crystal  space group  system  functional  remark  surface energy [J/m2]
rhombohedral Mg-Pt-Ag compound Mg₄Pt₂Ag  R3̄m, No. 166  (0001) face, slab thickness = 14.2 Å  TM  doubtful: it includes the strain energy of another functional's geometry  1.1
tetragonal Ta-W-Mo compound Ta₄WMo₅  P4/mmm, No. 123  (110) face, slab thickness = 6.8 Å  GGA-PBEsol  -  3.2